Q: What does r2SCAN on r2SCAN+rVV10 geometries give for a surface Cu atom (bonded to H and 9 Cu, and to Ge of the adsorbate; 0.1 Å above the adsorbate-free surface's top heavy atom) beside reacted GeH4 (split into GeH3 (on Cu) and H (on Cu)) on bare Cu(111) slab (areal coverage of 1.14 per square nanometer) (remark: other products may be lower)?
A: The atoms-in-molecules (AIM) charge on Cu in the ground state is 0.07 e and the net Bader charge of the core-ionized copper atom, core-hole charge included is 0.58 e.